## C6H16Br4CuN2 in P-1
DFT-HSE06 results
computed band gap: 2.17 eV

## LiSnAsF6 in P3
r²SCAN+rVV10 results
formation energy per atom: -2.51 eV atom⁻¹

## RbLiHfSe3 in Cmcm
r²SCAN+rVV10 shifted to the HSE06 gap results
n(0): 2.55
high-frequency dielectric constant: 6.49
real refractive index (589 nm): 2.91
long-wavelength Δn: 0.335
Δn at 589 nm: 0.702
direct optical absorption onset E_onset at 1 μm⁻¹: 1.96 eV

## Tl3NdPm2Te6 in C2/m
r²SCAN+rVV10 results
remark: 4f levels left out
computed band gap: 0.70 eV

## Ba3Pd4Bi2Sb2 in P-3m1
r²SCAN+rVV10 results
Drude plasma energy ħΩ_p: 3.68 eV
rms band velocity at the Fermi level: 5.78 ×10⁵ m/s
ρ0 × λ: 23.8 ×10⁻¹⁶ Ω m²
minimum plasma frequency: 0.39 eV
max. plasma freq.: 4.50 eV
ρλ product along the best axis: 15.9 ×10⁻¹⁶ Ω m²

## MgAg3Al2 in P63/mmc
DFT-r2SCAN results
remark: metallic, and in good metals electrons carry most of the heat
B/G ratio: 4.13
compressional wave velocity: 4.10 km s⁻¹
vt: 1.75 km s⁻¹
vm: 1.98 km s⁻¹
Debye temperature (ΘD): 229 K
theoretical minimum κL: 0.64 W m-1 K-1

## CuAu7 in Fm-3m
DFT-r2SCAN results
volume: 16.9 Å³/atom

## Ca4Ga2N in I4_1/amd
DFT-r2SCAN results
average QTAIM charge of Ca: 1.32 e
average QTAIM charge of Ga: -1.61 e
average QTAIM charge of N: -2.06 e